Simulation summary

* outward hopping of N atoms at the stepped (10-15) facet of Ru, θ_N = 9.9 nm⁻² (10 atoms/cell), least-bound atom, IS: lowest minimum at depth 2.15–4.3 Å, FS: lowest subsurface minimum at depth ≤ 2.15 Å, rest of the adlayer still adsorbed: rev-vdW-DF2 + harmonic transition-state theory (remark: not checked against measurements) decadic logarithm of the 200 °C rate coefficient in s⁻¹ 1.4, decadic logarithm of the 300 °C rate coefficient in s⁻¹ 3.4, decadic logarithm of the 400 °C rate coefficient in s⁻¹ 4.8
* B penetration into Nb(110), 1.6 B nm⁻², initial state: lowest-energy site ≤ 2.15 Å deep, final state: lowest-energy site 2.15–4.3 Å deep: BEEF-vdW + harmonic transition-state theory on rescaled rev-vdW-DF2 geometries and vibrations (remark: not checked against measurements) decadic logarithm of the 200 °C rate coefficient in s⁻¹ -1.3, decadic logarithm of the 300 °C rate coefficient in s⁻¹ 1.2, decadic logarithm of the 400 °C rate coefficient in s⁻¹ 3.0